formula & case & method & highest filled level relative to the vacuum (on the atom's side) [eV] & lowest empty level relative to the vacuum (on the atom's side) [eV] \\
\hline
single Re atom on freestanding monolayer 1H-WSe$_{2}$ with one W and its six coordinating Se atoms removed & as-landed position, N$_{sheet}$ = 74 with PBC & r2SCAN+rVV10 & -5.40 & -4.82 \\
one Sc atom on free-standing monolayer 1H-MoTe2 with one Mo vacancy & where it lands, in a periodic sheet of 62 atoms & HSE06+rVV10 on r2SCAN+rVV10 geometries & -4.63 & -3.82 \\